1. monoclinic Hf5P6 (C2/m, No. 12): DFT-r2SCAN CIELAB lightness L* 67, CIE 1976 a* coordinate 3, colour coordinate b* -2, chroma in the CIE L*a*b* colour space 3
2. monoclinic C12H16CaN12O16Rb2 (C2/m, No. 12): r2SCAN+rVV10 Bader partial charge averaged over Rb sites 0.91 e, Bader partial charge averaged over Ca sites 1.66 e, Bader partial charge averaged over C sites 1.97 e, Bader partial charge averaged over O sites -1.27 e, Bader partial charge averaged over N sites -1.34 e, Bader partial charge averaged over H sites 0.58 e
3. tetragonal Zn4MnTe5 (I-4, No. 82): r2SCAN+rVV10 average electron effective mass 1.20 mₑ
4. C12H17NO7 (C2): r2SCAN+rVV10 shortest H–N bond length 1.02 Å, shortest C–H bond length 1.09 Å, shortest C–O bond length 1.21 Å